| Formula | Case | Theory | Remark | Count of broken slab bonds among the remaining atoms after relaxation | Number of bonds formed in the slab between the remaining atoms after relaxation |
|---|---|---|---|---|---|
| GaN(0001) with an Cl to top-Ga ratio of 3:4 | one impact of a neutral 25 eV Ar atom, θin = 0°, aimed 0.1 Å from the topmost atom, here Cl, along a line 0.13 Å from Cl 2.1 Å above the top and 0.40 Å from Ga in the top level, surface at 0 K | r²SCAN molecular dynamics | not checked against measurements; one trajectory, not a mean | 6 | 5 |